DFT results

DFT-r2SCAN predicts that an O atom (bonded to 2 In and 2 Zn at 1.90 to 2.29 Å) in amorphous InGaZnO_x (In/Ga/Zn molar ratio 3/1/2) (pristine, quenched model 1) (remark: such values missed their lab check; a learned potential made the glass) has a C_Q (e²qQ/h) of ¹⁷O of -2.56 MHz and a quadrupolar asymmetry parameter η_Q of 0.58.
DFT-r2SCAN gives an O atom (bonded to 3 In and 1 Ga; 3.98 Å from the defect) at interstitial H (charge -1; as H on metal; nearest metals Zn at 1.7 Å, In at 1.9 Å, Zn at 2.4 Å, In at 3.1 Å and Ga at 3.5 Å) in amorphous InGaZnO4 (remark: such values missed their lab check; a learned potential made the glass; usually not the lowest form at this charge) a C_Q (e²qQ/h) of ¹⁷O of -2.61 MHz and a quadrupolar asymmetry parameter η_Q of 0.77.
HSE06 on r2SCAN geometries gives an O atom (bonded to 3 In; 2.89 Å from the defect) at an O vacancy holding one H (charge +1; as H on metal; the missing O was bonded to 3 In and 1 Zn; nearest metals Zn at 1.9 Å, In at 2.2 Å, In at 2.3 Å, In at 2.7 Å and Zn at 3.6 Å) in amorphous InGaZnO_x (In/Ga/Zn molar ratio 1/1/2) (remark: such values missed their lab check; a learned potential made the glass; includes a lasting rearrangement of the glass) a C_Q (e²qQ/h) of ¹⁷O of 2.08 MHz.
HSE06 on r2SCAN geometries predicts that an O atom (bonded to 1 In, 2 Ga and 1 Zn; to 2 Ga and 1 Zn without the defect; 2.41 Å from the defect) at interstitial H (charge -1; as H on metal; nearest metals Ga at 1.7 Å, Zn at 1.7 Å, Ga at 2.5 Å, Zn at 2.7 Å and Ga at 3.0 Å) in amorphous InGaZnO_x (In/Ga/Zn molar ratio 1/2/1) (remark: such values missed their lab check; a learned potential made the glass; usually not the lowest form at this charge; includes a lasting rearrangement of the glass) has a C_Q (e²qQ/h) of ¹⁷O of 1.82 MHz.